formula, space group, case, theory, remark, result
V3Co, "Pm-3n, cubic", "under uniaxial strain of +3% in the [110] direction, other dimensions fixed", HSE03, "doubtful: the average over energy may be far from the value at the Fermi level itself, and can even change the other way", density of states within about 0.2 eV of the Fermi level 0.418 states/eV per atom
iron(III) sulfide, "P2_1/m, monoclinic", -, LDA, -, density of states within about 0.2 eV of the Fermi level 0.730 states/eV per atom; largest spin moment on one atom 0.000 μB